First-principles data

Ti (titanium) in P6_3/mmc, hexagonal, B bound to a monovacancy, B next to 12 Ti | PBEsol on rescaled r2SCAN geometries (remark: not checked against measurements) | ZPE-uncorrected E_bind(B_i–vacancy) with attraction taken as positive 1.34 eV | B–vacancy binding energy (relative to interstitial B, positive for attraction, with r2SCAN ZPE correction) 1.41 eV
an interstitial O2 molecule in amorphous InGaZnO4 of low density (4.75 g/cm³), charge 0, as a triplet O2 molecule, with O bonded to no metal, and O bonded to no metal | r2SCAN meta-GGA (remark: a learned potential made the glass) | bond distance R_O–O 1.205 Å | highest harmonic LVM wavenumber of the defect in a rigid host 1608 cm⁻¹ | mean q_Bader of that O -0.01 e
wurtzite indium mononitride in P6_3mc, hexagonal, cobalt at an interstitial site, with the pure elements as reservoirs | r2SCAN with HSE06 band edges (remark: an unsure finite-size correction; a lower state may be missing; not checked against measurements) | formation energy ΔE_f with the Fermi level at the center of the bandgap 1.01 eV | favoured charge state with the Fermi energy at the middle of the band gap 2 e
(Be, Zr)-codoped w-AlN with Be on 4.17% and Zr on 4.17% of cation sites, stress-free, one quasi-random Al44Be2Zr2N48 cell | r2SCAN meta-GGA (remark: the same calculation in r2SCAN+rVV10 missed its lab check) | k_t² 7.6 %